Computed values

When KPO₂F₂ (potassium difluorophosphate) (Pnma, #62) is calculated with r2SCAN, the K/μ is 2.92, the longitudinal elastic wave velocity (vl) is 3.36 km/s, the transverse speed of sound is 1.63 km/s, the mean sound velocity vm is 1.83 km/s, the θD is 219 K and the theoretical minimum κL is 0.60 W/mK.
We ran r2SCAN on Mg3Ag2Ga2 (Immm) (remark: metallic, and in good metals electrons carry most of the heat) and found that its K/μ is 2.38, its longitudinal elastic wave velocity (vl) is 4.30 km/s, its transverse speed of sound is 2.23 km/s, its mean sound velocity vm is 2.50 km/s, its θD is 282 K and its theoretical minimum κL is 0.70 W/mK.
We ran r2SCAN+U on FeAuO₄ (I4₁md, #109) and found that its K/μ is 2.58, its longitudinal elastic wave velocity (vl) is 6.21 km/s, its transverse speed of sound is 3.14 km/s, its mean sound velocity vm is 3.52 km/s, its θD is 473 K and its theoretical minimum κL is 1.4 W/mK.
When C12H20N6O2 (P-1) is calculated with r2SCAN+rVV10, the K/μ is 2.16, the longitudinal elastic wave velocity (vl) is 3.78 km/s, the transverse speed of sound is 2.02 km/s, the mean sound velocity vm is 2.26 km/s, the θD is 335 K and the theoretical minimum κL is 1.1 W/mK.
When Ce₂N₂Se (P3̄m1, #164) is calculated with r2SCAN, the K/μ is 1.93, the longitudinal elastic wave velocity (vl) is 5.26 km/s, the transverse speed of sound is 2.92 km/s, the mean sound velocity vm is 3.25 km/s, the θD is 364 K and the theoretical minimum κL is 0.88 W/mK.
We ran r2SCAN on Hf₃Zr₃VBi₂ (P6̄2m, #189) (remark: metallic, and in good metals electrons carry most of the heat) and found that its K/μ is 2.19, its longitudinal elastic wave velocity (vl) is 3.98 km/s, its transverse speed of sound is 2.12 km/s, its mean sound velocity vm is 2.37 km/s, its θD is 250 K and its theoretical minimum κL is 0.57 W/mK.
We ran r2SCAN+rVV10 on MnSiTe₃ (R3̄, #148) (remark: metallic, and in good metals electrons carry most of the heat) and found that its K/μ is 2.16, its longitudinal elastic wave velocity (vl) is 2.96 km/s, its transverse speed of sound is 1.58 km/s, its mean sound velocity vm is 1.77 km/s, its θD is 173 K and its theoretical minimum κL is 0.37 W/mK.
We ran r2SCAN on GdNi12B6 (R-3m) (remark: metallic, and in good metals electrons carry most of the heat) and found that its K/μ is 1.99, its longitudinal elastic wave velocity (vl) is 6.58 km/s, its transverse speed of sound is 3.61 km/s, its mean sound velocity vm is 4.02 km/s, its θD is 558 K and its theoretical minimum κL is 1.7 W/mK.
When La3O2F5 (Pnma) is calculated with r2SCAN, the K/μ is 1.76, the longitudinal elastic wave velocity (vl) is 4.28 km/s, the transverse speed of sound is 2.43 km/s, the mean sound velocity vm is 2.70 km/s, the θD is 323 K and the theoretical minimum κL is 0.82 W/mK.
We ran r2SCAN on Y₆PdZn₅ (Immm, #71) (remark: metallic, and in good metals electrons carry most of the heat) and found that its K/μ is 1.92, its longitudinal elastic wave velocity (vl) is 4.45 km/s, its transverse speed of sound is 2.46 km/s, its mean sound velocity vm is 2.75 km/s, its θD is 290 K and its theoretical minimum κL is 0.66 W/mK.
We ran r2SCAN+rVV10 on Sc₅PTe₅ (C2/m, #12) (remark: metallic, and in good metals electrons carry most of the heat) and found that its K/μ is 1.51, its longitudinal elastic wave velocity (vl) is 4.72 km/s, its transverse speed of sound is 2.80 km/s, its mean sound velocity vm is 3.10 km/s, its θD is 313 K and its theoretical minimum κL is 0.66 W/mK.
We ran r2SCAN on alpha-Ca₃Al₂N₄ and found that its K/μ is 1.50, its longitudinal elastic wave velocity (vl) is 8.25 km/s, its transverse speed of sound is 4.90 km/s, its mean sound velocity vm is 5.43 km/s, its θD is 677 K and its theoretical minimum κL is 1.8 W/mK.
We ran r2SCAN on Sr₃Ag₄Ge₄ (Immm, #71) (remark: metallic, and in good metals electrons carry most of the heat) and found that its K/μ is 2.09, its longitudinal elastic wave velocity (vl) is 3.90 km/s, its transverse speed of sound is 2.11 km/s, its mean sound velocity vm is 2.35 km/s, its θD is 243 K and its theoretical minimum κL is 0.55 W/mK.
When Ca₂ZnMnO₅ (Cmc2₁, #36) is calculated with r2SCAN+U, the K/μ is 1.79, the longitudinal elastic wave velocity (vl) is 6.30 km/s, the transverse speed of sound is 3.57 km/s, the mean sound velocity vm is 3.97 km/s, the θD is 522 K and the theoretical minimum κL is 1.5 W/mK.
When Ca₅AuGa₂ (I4/mcm, #140) is calculated with r2SCAN (remark: metallic, and in good metals electrons carry most of the heat), the K/μ is 4.92, the longitudinal elastic wave velocity (vl) is 3.41 km/s, the transverse speed of sound is 1.37 km/s, the mean sound velocity vm is 1.55 km/s, the θD is 151 K and the theoretical minimum κL is 0.37 W/mK.
When GeP₄ (P2₁/c, #14) is calculated with r2SCAN (remark: metallic, and in good metals electrons carry most of the heat), the K/μ is 2.02, the longitudinal elastic wave velocity (vl) is 4.62 km/s, the transverse speed of sound is 2.52 km/s, the mean sound velocity vm is 2.81 km/s, the θD is 310 K and the theoretical minimum κL is 0.74 W/mK.